Computed values

We ran HSE06 hybrid DFT on MgLuCu3Ag (R3m) and found that its wavenumber of the lowest-lying optical phonon at the Brillouin zone centre (negative if imaginary) is 83.31 cm-1.
When Ag<sub>3</sub>BaGe (I4mm) is calculated with HSE06 hybrid DFT, the N(E) within ~0.2 eV of E<sub>F</sub> is 0.331 states/eV per atom, the modulus of rigidity (Hill average) is 19.51 GPa, the E<sub>VRH</sub> is 52.06 GPa, the c<sub>11</sub> is 109.0 GPa, the c<sub>12</sub> is 11.67 GPa and the c<sub>13</sub> is 37.31 GPa.
When CdCl<sub>4</sub>Na<sub>2</sub> (Cmmm) is calculated with DFT-LDA, the heat of formation is -1.89 eV atom⁻¹.
We ran r2SCAN+rVV10 on Pb3Bi2S6 (R-3m) (on the lattice of Pb3Bi2Se6) and found that its wavenumber of the lowest-lying optical phonon at the Brillouin zone centre (negative if imaginary) is 14.74 cm-1.
When Ga3Al3B2P8 (R3m) is calculated with HISS+SOC, the calculated direct band gap is 1.842 eV.
When AgCu (Pmma) is calculated with DFT (PBEsol), the N(E) within ~0.2 eV of E<sub>F</sub> is 0.321 states/eV per atom, the avg. Fermi velocity v<sub>F</sub> is 9.960 10⁵ m/s, the modulus of rigidity (Hill average) is 25.58 GPa, the E<sub>VRH</sub> is 72.27 GPa, the direction-averaged Drude plasma frequency is 8.631 eV and the ⟨ρλ⟩ (orientational average) is 7.720 10⁻¹⁶ Ω m².
When Y<sub>5</sub>Zn (P4/mmm) is calculated with r2SCAN+rVV10, the N(E) within ~0.4 eV of E<sub>F</sub> is 1.318 states/eV per atom.
When ClCs<sub>3</sub>O<sub>4</sub>S (P-43m) is calculated with vdW-DF2, the heat of formation is -1.97 eV atom⁻¹.